{"compound": "Sc6Au5Ga(010) surface", "space_group": "Cmmm", "system": "14.3 Å slab", "method": "DFT (PBEsol)", "surface energy σ [J/m^2]": 1.2}
{"compound": "Ta3W2Mo", "space_group": "Cmmm", "method": "DFT (r2SCAN)", "cell length a [Å]": 4.569, "b-axis length [Å]": 13.65, "c-axis length [Å]": 6.438, "crystallographic density D_x [g/cm^3]": 16.65, "average nearest-neighbor distance ⟨d_NN⟩ [Å]": 2.784, "minimum interatomic distance [Å]": 2.778}